| compound | system | method | remark | effective U for charge state +1 [eV] |
|---|---|---|---|---|
| oxygen vacancy near the a-La2O3/a-HfO2 interface | mixed Hf/La coordination (1 Hf, 3 La), 1.2 Å inside a-La2O3 from interface 1 | HSE06 | one site in one model; includes a wider rearrangement of the stack; not converged with the cell's size; a lower structure may be missing; this method missed its lab check | 0.25 |